At the LAK on r2SCAN geometries level, an O atom (bonded to 1 In and 3 Zn; 2.62 Å from the defect) (the lower in coupling of 2 such) at an O vacancy with one H 2.7 Å away (charge -1; as H on metal; the missing O was bonded to 4 Zn; the metals nearest to the vacant site are Zn at 1.6 Å, Zn at 1.7 Å, Zn at 1.7 Å, Zn at 2.8 Å and Zn at 3.1 Å) in amorphous In-Zn oxide (In:Zn = 1:5) (remark: such values missed their lab check; a learned potential made the glass; metals trap two of the electrons, and in HSE06 such forms are almost never as stable as charge +1) shows a ¹⁷O quadrupole coupling constant (C_Q) of 0.98 MHz.
According to LAK on r2SCAN geometries, an O atom (neighbours Ga at 1.84 Å (which has 3 O), Zn at 1.94 Å (4 O), Ga at 2.17 Å (5 O), In at 2.28 Å (5 O); 2.93 Å from the defect) at interstitial H (charge -1; as H on metal; nearest metals Ga at 1.6 Å, Zn at 1.8 Å, Ga at 3.1 Å, In at 3.2 Å and Ga at 3.3 Å) in amorphous oxide with a metal composition of In:Ga:Zn = 1:3:2 (remark: such values missed their lab check; a learned potential made the glass; usually not the lowest form at this charge) has a ¹⁷O quadrupole coupling constant (C_Q) of -1.94 MHz and a quadrupolar asymmetry parameter ηQ of 0.84.
According to r2SCAN with semicore states, an O atom (bonded to 2 Ga and 1 Zn at 1.82 to 2.02 Å) in amorphous In-Ga-Zn oxide (In:Ga:Zn = 1:3:6) (defect-free, quenched sample 8) (remark: such values missed their lab check; a learned potential made the glass) has a ¹⁷O quadrupole coupling constant (C_Q) of 5.79 MHz.
According to r2SCAN with semicore states, an O atom (bonded to 1 Ga and 2 Zn at 1.79 to 1.95 Å) in a-GaZnO (Ga:Zn = 1:1) (defect-free, quenched sample 7) (remark: such values missed their lab check; a learned potential made the glass; the sign means little, as η is near 1) has a ¹⁷O quadrupole coupling constant (C_Q) of -4.27 MHz.
At the HSE06 on r2SCAN geometries level, an O atom (bonded to 2 In and 2 Zn; 2.61 Å from the defect) at an O vacancy holding one H (charge -1; as H on metal; the missing O was bonded to 1 In and 3 Zn; nearest metals Zn at 1.3 Å, In at 2.0 Å, Zn at 2.1 Å, Zn at 2.3 Å and Zn at 3.1 Å) in amorphous In-Zn oxide (In:Zn = 1:3) (remark: such values missed their lab check; a learned potential made the glass; it may ionize in a larger cell; metals trap two of the electrons, and in HSE06 such forms are almost never as stable as charge +1) shows a ¹⁷O quadrupole coupling constant (C_Q) of -2.63 MHz.
At the DFT-r2SCAN level, an O atom (bonded to 3 In; 2.42 Å from the defect) at an O vacancy (charge 0; the missing O was bonded to 4 In; nearest metals In at 1.8 Å, In at 2.0 Å, In at 2.4 Å, In at 2.7 Å and In at 3.6 Å) in amorphous oxide with a metal composition of In:Ga:Zn = 4:1:1 (remark: such values missed their lab check; a learned potential made the glass; it may ionize in a larger cell) shows a ¹⁷O quadrupole coupling constant (C_Q) of 5.61 MHz and a quadrupolar asymmetry parameter ηQ of 0.28.
According to DFT-r2SCAN, an O atom (bonded to 1 Ga and 3 Zn; 3.01 Å from the defect) at interstitial H (charge +1; as a hydroxyl; nearest metals Zn at 2.3 Å, Ga at 2.5 Å, Zn at 2.5 Å, In at 2.7 Å and Ga at 2.9 Å) in amorphous oxide with a metal composition of In:Ga:Zn = 2:1:2 (remark: such values missed their lab check; a learned potential made the glass) has a ¹⁷O quadrupole coupling constant (C_Q) of 3.09 MHz and a quadrupolar asymmetry parameter ηQ of 0.73.
According to DFT-r2SCAN, an O atom (bonded to 2 Ga and 2 Zn; 2.88 Å from the defect) at an O vacancy (charge 0; the missing O was bonded to 1 Ga and 2 Zn; nearest metals Zn at 1.6 Å, Zn at 1.6 Å, Ga at 1.6 Å, Zn at 3.2 Å and Zn at 3.4 Å) in a-GaZnO (Ga:Zn = 1:5) (remark: such values missed their lab check; a learned potential made the glass; the sign means little, as η is near 1) has a ¹⁷O quadrupole coupling constant (C_Q) of 3.85 MHz and a quadrupolar asymmetry parameter ηQ of 0.91.
According to HSE06 on r2SCAN geometries, an O atom (bonded to 3 Ga; 2.77 Å from the defect) at an O vacancy holding one H (charge -1; as H on metal; the missing O was bonded to 3 Ga and 1 Zn; nearest metals Ga at 1.6 Å, Ga at 1.7 Å, Ga at 2.3 Å, Zn at 2.6 Å and Ga at 3.4 Å) in a-GaZnO (Ga:Zn = 5:1) (remark: such values missed their lab check; a learned potential made the glass; metals trap two of the electrons) has a ¹⁷O quadrupole coupling constant (C_Q) of 6.26 MHz.
According to DFT-r2SCAN, an O atom (bonded to 2 In and 2 Zn; 3.26 Å from the defect) at an O vacancy holding one H (charge -1; as H on metal; the missing O was bonded to 2 In and 2 Zn; nearest metals In at 1.9 Å, Zn at 2.1 Å, Zn at 2.1 Å, In at 2.2 Å and Zn at 3.5 Å) in amorphous In-Zn oxide (In:Zn = 1:2) (remark: such values missed their lab check; a learned potential made the glass; it may ionize in a larger cell; metals trap two of the electrons, and in HSE06 such forms are almost never as stable as charge +1) has a ¹⁷O quadrupole coupling constant (C_Q) of 2.20 MHz and a quadrupolar asymmetry parameter ηQ of 0.58.
At the DFT-r2SCAN level, an O atom (bonded to 1 In and 2 Ga; 2.59 Å from the defect) at an O vacancy holding two H (charge 0; as two H on metals; the missing O was bonded to 1 In and 2 Ga; nearest metals Ga at 1.8 Å, In at 2.2 Å, Ga at 2.4 Å, Ga at 3.4 Å and Ga at 3.8 Å) in amorphous oxide with a metal composition of In:Ga:Zn = 2:3:1 (remark: such values missed their lab check; a learned potential made the glass) shows a ¹⁷O quadrupole coupling constant (C_Q) of 4.72 MHz and a quadrupolar asymmetry parameter ηQ of 0.27.
At the r2SCAN with semicore states level, an O atom (bonded to 3 In and 1 Ga at 2.13 to 2.26 Å) in amorphous oxide with a metal composition of In:Ga:Zn = 3:2:1 (defect-free, quenched sample 3) (remark: such values missed their lab check; a learned potential made the glass) shows a ¹⁷O quadrupole coupling constant (C_Q) of 2.52 MHz.
According to LAK on r2SCAN geometries, an O atom (neighbours Zn at 2.01 Å (which has 4 O), In at 2.11 Å (5 O), In at 2.11 Å (6 O); 2.48 Å from the defect) at an O vacancy with one H 3.8 Å away (charge -1; as H on metal; the missing O was bonded to 3 In and 1 Zn; the metals nearest to the vacant site are Zn at 1.8 Å, In at 1.8 Å, In at 2.2 Å, Zn at 2.9 Å and In at 3.2 Å) in a-InZnO (In:Zn = 2:1) (remark: such values missed their lab check; a learned potential made the glass; it may ionize in a larger cell; metals trap two of the electrons, and in HSE06 such forms are almost never as stable as charge +1; the sign means little, as η is near 1) has a ¹⁷O quadrupole coupling constant (C_Q) of -3.60 MHz and a quadrupolar asymmetry parameter ηQ of 0.93.
At the HSE06 on r2SCAN geometries level, an O atom (bonded to 1 In, 1 Ga and 2 Zn; 2.68 Å from the defect) at an O vacancy with one H 3.5 Å away (charge -1; as H on metal; the missing O was bonded to 1 In and 2 Ga; the metals nearest to the vacant site are In at 1.5 Å, Ga at 1.7 Å, In at 2.6 Å, Ga at 2.9 Å and Ga at 3.2 Å) in amorphous oxide with a metal composition of In:Ga:Zn = 1:2:1 (remark: such values missed their lab check; a learned potential made the glass; metals trap two of the electrons, and in HSE06 such forms are almost never as stable as charge +1) shows a ¹⁷O quadrupole coupling constant (C_Q) of 2.55 MHz.
At the r2SCAN with semicore states level, an O atom (bonded to 2 In and 2 Ga at 1.85 to 2.20 Å) in amorphous oxide with a metal composition of In:Ga:Zn = 1:4:1 (defect-free, quenched sample 6) (remark: such values missed their lab check; a learned potential made the glass) shows a ¹⁷O quadrupole coupling constant (C_Q) of 3.70 MHz.
At the LAK on r2SCAN geometries level, an O atom (bonded to 3 In and 1 Ga; 3.06 Å from the defect) at interstitial H (charge +1; as a hydroxyl; nearest metals Ga at 2.4 Å, In at 2.6 Å, Ga at 2.9 Å, In at 2.9 Å and In at 3.1 Å) in a-InGaO (In:Ga = 2:1) (remark: such values missed their lab check; a learned potential made the glass) shows a ¹⁷O quadrupole coupling constant (C_Q) of 3.00 MHz.
At the DFT-r2SCAN level, an O atom (bonded to 3 Ga; 2.96 Å from the defect) at an O vacancy (charge 0; the missing O was bonded to 3 Ga; nearest metals Ga at 1.4 Å, Ga at 1.6 Å, Ga at 2.8 Å, Ga at 3.2 Å and Ga at 3.4 Å) in a-InGaO (In:Ga = 1:5) (remark: such values missed their lab check; a learned potential made the glass) shows a ¹⁷O quadrupole coupling constant (C_Q) of 4.04 MHz and a quadrupolar asymmetry parameter ηQ of 0.80.
According to HSE06 on r2SCAN geometries, an O atom (bonded to 3 Ga; 3.78 Å from the defect) at interstitial H (charge +1; as a hydroxyl; nearest metals Ga at 2.4 Å, Zn at 2.5 Å, Ga at 2.6 Å, Ga at 3.0 Å and Ga at 3.1 Å) in a-GaZnO (Ga:Zn = 2:1) (remark: such values missed their lab check; a learned potential made the glass) has a ¹⁷O quadrupole coupling constant (C_Q) of 5.72 MHz.
At the r2SCAN with semicore states level, an O atom (bonded to 4 In at 2.04 to 2.33 Å) in a-InZnO (In:Zn = 5:1) (defect-free, quenched sample 7) (remark: such values missed their lab check; a learned potential made the glass) shows a ¹⁷O quadrupole coupling constant (C_Q) of 2.79 MHz.
At the r2SCAN with semicore states level, an O atom (bonded to 2 In and 1 Ga at 1.89 to 2.20 Å) in a-InGaO (In:Ga = 3:1) (defect-free, quenched sample 8) (remark: such values missed their lab check; a learned potential made the glass) shows a ¹⁷O quadrupole coupling constant (C_Q) of 4.87 MHz.
At the DFT-r2SCAN level, an O atom (bonded to 1 In and 2 Ga; 3.49 Å from the defect) at interstitial H (charge +1; as a hydroxyl; nearest metals Ga at 2.5 Å, In at 2.7 Å, In at 2.7 Å, Ga at 2.8 Å and In at 3.1 Å) in amorphous In-Ga oxide (In:Ga = 1:1) (remark: such values missed their lab check; a learned potential made the glass) shows a ¹⁷O quadrupole coupling constant (C_Q) of 4.69 MHz and a quadrupolar asymmetry parameter ηQ of 0.57.
According to DFT-r2SCAN, an O atom (bonded to 2 In and 2 Zn; 3.96 Å from the defect) at interstitial H (charge -1; as H on metal; nearest metals In at 1.9 Å, In at 2.1 Å, Zn at 2.7 Å, Zn at 2.9 Å and In at 3.1 Å) in amorphous oxide with a metal composition of In:Ga:Zn = 5:1:6 (remark: such values missed their lab check; a learned potential made the glass; usually not the lowest form at this charge) has a ¹⁷O quadrupole coupling constant (C_Q) of 3.11 MHz and a quadrupolar asymmetry parameter ηQ of 0.17.
According to HSE06 on r2SCAN geometries, an O atom (bonded to 2 Ga; to 3 Ga without the defect; 2.49 Å from the defect) at an O vacancy (charge +2; the missing O was bonded to 2 Ga; nearest metals Ga at 2.5 Å, Ga at 2.9 Å, Ga at 3.2 Å, Ga at 3.4 Å and Ga at 3.6 Å) in Ga2O3 with an amorphous structure (remark: such values missed their lab check; a learned potential made the glass; includes a lasting rearrangement of the glass) has a ¹⁷O quadrupole coupling constant (C_Q) of 5.66 MHz.
According to DFT-r2SCAN, an O atom (bonded to 3 In; 3.30 Å from the defect) at an O vacancy with one H 2.5 Å away (charge -1; as H on metal; the missing O was bonded to 1 In and 2 Zn; the metals nearest to the vacant site are Zn at 1.2 Å, In at 1.9 Å, Zn at 2.8 Å, Ga at 3.1 Å and Ga at 3.4 Å) in amorphous InGaZnO4 of low density (5.24 g/cm³) (remark: such values missed their lab check; a learned potential made the glass; metals trap two of the electrons, and in HSE06 such forms are almost never as stable as charge +1) has a ¹⁷O quadrupole coupling constant (C_Q) of 5.00 MHz and a quadrupolar asymmetry parameter ηQ of 0.16.